DFT results

Q: What does HSE06+D3(BJ) give for SeTa₂ (space group #129) (+1.6% uniaxial strain along [100]) (remark: without LO-TO splitting)?
A: The top optical phonon is 233 cm⁻¹.

Task: estimate the r²SCAN result for Ag3Tl2BiO6 (space group C2/m) (remark: without LO-TO splitting).
Answer: top optical phonon 538 cm⁻¹